DFT results

- Cr2MnCo [F-43m]: r2SCAN volume-normalised absorption cross-section of a small spherical particle in water over 400–700 nm 8.3 μm²/μm³, volume-normalised absorption cross-section of a small spherical particle in water over 700–1350 nm 2.7 μm²/μm³
- LaRh4B [P6/mmm]: r2SCAN volume-normalised absorption cross-section of a small spherical particle in water over 400–700 nm 13 μm²/μm³, volume-normalised absorption cross-section of a small spherical particle in water over 700–1350 nm 4.1 μm²/μm³
- Nb$_2$AgSe$_2$S$_4$ [No. 12]: r2SCAN+rVV10 volume-normalised absorption cross-section of a small spherical particle in water over 400–700 nm 14 μm²/μm³, volume-normalised absorption cross-section of a small spherical particle in water over 700–1350 nm 6.2 μm²/μm³
- IrScSi [No. 62]: r2SCAN volume-normalised absorption cross-section of a small spherical particle in water over 400–700 nm 11 μm²/μm³, volume-normalised absorption cross-section of a small spherical particle in water over 700–1350 nm 4.1 μm²/μm³
- Zr3PdPtAuZn3 [P-6]: r2SCAN volume-normalised absorption cross-section of a small spherical particle in water over 400–700 nm 15 μm²/μm³, volume-normalised absorption cross-section of a small spherical particle in water over 700–1350 nm 4.7 μm²/μm³
- Zr3AgC [Cmcm]: r2SCAN volume-normalised absorption cross-section of a small spherical particle in water over 400–700 nm 19 μm²/μm³, volume-normalised absorption cross-section of a small spherical particle in water over 700–1350 nm 5.4 μm²/μm³
- Ru$_2$TaSc [No. 225]: r2SCAN volume-normalised absorption cross-section of a small spherical particle in water over 400–700 nm 8.9 μm²/μm³, volume-normalised absorption cross-section of a small spherical particle in water over 700–1350 nm 3.9 μm²/μm³
- BaLiGe$_2$ [No. 62]: r2SCAN volume-normalised absorption cross-section of a small spherical particle in water over 400–700 nm 11 μm²/μm³, volume-normalised absorption cross-section of a small spherical particle in water over 700–1350 nm 7.0 μm²/μm³